Calculated properties

Task: estimate the HSE06 result for orthorhombic Pt<sub>2</sub>Al in Pnma.
Answer: density of states within about 0.4 eV of the Fermi level 0.279 states/eV per atom